{"compound": "Ni3Pt5Si8Ge8", "space_group": "I4/mmm", "method": "r²SCAN+rVV10", "remark": "doubtful: it includes the strain energy of another functional's geometry", "energy relative to the composition-weighted average of NiSiGe and PtSiGe in their P4/mmm forms [meV atom⁻¹]": 14.04}